Computed values

crystal	symmetry	system	method	near-Fermi-level density of states (DOS, window half-width ≈ 0.4 eV) [states/eV per atom]
Nb₃V₃Ru₂	Amm2	(1+1) SL	OFR2	0.732